Simulation summary

* α-quartz SiO2 in P3221, Hf on Si's site next to Mg on Si's site, charge -1, spin 1/2, about C1 symmetry, nucleus: O with 1 Hf at 2.01 Å and 1 Mg at 2.03 Å, with the most spin: r²SCAN on HSE06 geometries (remark: HSE06, which gave the structure, may spread the hole too far) quadrupole coupling eQVzz/h of ¹⁷O -13.3 MHz, net spin on the atom (in its Voronoi cell) 0.739 electrons
* amorphous GeSe2, reaction Ge-Se + H2S → Ge-SH + H-Se of one molecule with one Ge-Se bond, at one 2.4 Å bond picked for a low transition state, with the attacked Ge bonded to 4 Se, and the leaving Se to 2 Ge at an angle of 81° to the bond: rev-vdW-DF2 on r²SCAN+rVV10 geometries (remark: not checked against measurements; a learned potential made the glass) energy of the molecule beside the bond before it reacts (relative to the free gas and the empty glass) -0.45 eV
* corundum (Al2O3), F replacing O adjacent to Hf replacing Al, charge -1, spin 1/2, about C1 symmetry, nucleus: F with 1 Al at 1.76 Å and 1 Hf at 2.11 Å, part of the defect, 2.11 Å from the atom with the most spin: HSE06 (remark: in a test radical the isotropic part was over 25% off the all-electron value) principal ¹⁹F hyperfine value (smallest in size) -1.70 MHz, principal ¹⁹F hyperfine value (middle in size) 20.5 MHz, principal ¹⁹F hyperfine value (largest in size) 203 MHz, core-polarization part of the isotropic ¹⁹F hyperfine coupling -40.8 MHz
* Ni at the coincidence-site interface formed by Mo(110) and wurtzite-type AlN(000-1) with N termination, one solute atom per 0.84 nm², matched at 6:5 surface cells, rotated by 19.5°, AlN strained by 1.4% and -0.6%: PBEsol (remark: not checked against measurements; an idealized interface, with no sites tried inside the AlN) segregation energy from a substitutional site in bulk Mo (negative if bound) (most stable site) -0.93 eV